Simulation summary

At the transition-state theory on r2SCAN+rVV10 level, the reaction O-H* + MoOCl4 → O-MoOCl3* + HCl at a full inhibitor layer of bis(dimethylamino)dimethylsilane (bound by SiMe2(NMe2)2 + H* → SiC4H12N* + C2H7N; 1.8 per nm²), less one molecule per cell, on non-crystalline Al2O3 with 7.2 surface OH groups per square nanometer (1.11 nm² periodic slab, gas held at 10 Pa) (remark: not checked against measurements; one patch of a glass that a learned potential made; other bonds change too; the slab has a lower form; with estimated vibrations) shows a log10 of the reverse rate constant in s⁻¹ (400 °C) of 5.9, a Arrhenius activation energy of desorption of the gaseous product (400 °C) of 0.39 eV, a log10 of the prefactor of desorption of the gaseous product in s⁻¹ (400 °C) of 14.2 and a log10 of the rate constant of desorption of the gaseous product in s⁻¹ (400 °C) of 11.3. At the r2SCAN on r2SCAN+rVV10 geometries level, an N atom (in C4H12N2Si; bonded to 2 C and Si; N-C 1.38 to 1.46 Å, N-Si 1.74 Å) of the adsorbed product of the step O-SiH(NMe2)2* + H → O-SiH(NMe2)(NMeCH2)* + H2 (earlier: SiH(NMe2)3 binds at O-H and loses NMe2 as HNMe2) on α-cristobalite SiO2(101) slab with single (Q3) silanols at a coverage of 4.9 nm⁻² (at a coverage of 0.61/nm²) (remark: the product may have lower forms) shows a Bader charge of N (ground state) of -1.57 e, a Bader charge of N (with the core hole, counting its charge) of -1.34 e, a local spin moment of N (ground state) of 0.15 μB, a local spin moment of N (with the core hole) of 0.07 μB and an adsorbate's gain of Bader electrons with the core hole (which overstates the charge transfer) of 0.11. At the transition-state theory on PBEsol level, an isolated Cu adatom on Mo(110) with 25% Co in the top layer (remark: not checked against measurements; the added element's arrangement is assumed) shows a rate per path of hopping in the easiest direction (25 °C) of 740 s⁻¹, a rate per path of hopping in the easiest direction (100 °C) of 62000 s⁻¹, a rate per path of hopping in the easiest direction (250 °C) of 9.7e+06 s⁻¹ and a rate per path of hopping in the easiest direction (400 °C) of 1.6e+08 s⁻¹. According to r2SCAN, Ag on the Sc site (Ag_Sc) in Al3Sc (Pm-3m, #221) has a Bader charge of Ag of -0.74 e, a magnetic moment of Ag of 0.0 μB, a relaxation volume of 0.3 Å³ and a shortest Ag-Al distance of 2.85 Å.